First-principles data

amorphous SiO2 with 4.1 F per nm², etch step (*O)3SiF + CH3F(g) → (*O)2SiF2 + *OCH3 (CH3F breaking the Si-O back bond), at the Si that starts bonded to F at 1.56, O at 1.61, O at 1.62 and O at 1.64 Å, whose 1.61 Å bond breaks, 1.45 nm² cell by rev-vdW-DF2//r²SCAN+rVV10 (remark: not checked against measurements; one patch of a glass that a learned potential made; one site of one small amorphous model; the surface is metastable, as it has a lower form) → binding energy of the reactant to the surface (negative if bound) -0.31 eV, ΔE$_{r}$ for the best of the sites examined (separated reactants to product) -1.34 eV